Simulation summary

Within DFT-LDA, a (10-11) slab of ScAl2Si2 (P-3m1, trigonal) (d_slab = 9.3 Å) is found to have a mean density of states in a window of roughly ±0.2 eV centred on EF of 0.390 states/eV per atom.
Within hybrid DFT (HSE06), the (11-20) surface of Pt2PdNi3 (P3m1) (4.0 Å film) is found to have a mean density of states in a window of roughly ±0.2 eV centred on EF of 0.383 states/eV per atom, a spin polarization near the Fermi level of -35.99 % and a largest atomic spin magnetic moment of 1.402 Bohr magnetons.
A (110) slab of Zr2MnCu (P4/mmm, tetragonal) (d_slab = 9.0 Å) was studied in BLYP, where its mean density of states in a window of roughly ±0.2 eV centred on EF equals 1.029 states/eV per atom.
A (110) slab of Zr4Zn3Al (P4/mmm, tetragonal) (d_slab = 4.3 Å) was studied in r²SCAN+SOC, where its mean density of states in a window of roughly ±0.2 eV centred on EF equals 1.183 states/eV per atom.